amorphous InGaZnO4 (cooled at 3 K/ps), O atom (bonded to 1 In, 1 Ga and 2 Zn at 1.82 to 2.38 Å), defect-free, quenched sample 3
functional: r2SCAN with semicore states
remark: such values missed their lab check; a learned potential made the glass
¹⁷O QCC (C_Q): -3.45 MHz